{"formula": "trigonal RhKSe₂(101̄0)", "sg": "P3̄m1, no. 164", "case": "9.9 Å film", "xc": "r²SCAN", "theoretical E_gap [eV]": 0.5}
{"formula": "triclinic SnPd₈Pt₂", "sg": "P1̄, no. 2", "case": "neutral Sn(Pt) center, 33-atom cell", "xc": "GGA-PBEsol", "N(E) within ~0.4 eV of EF [states/eV per atom]": 1.012}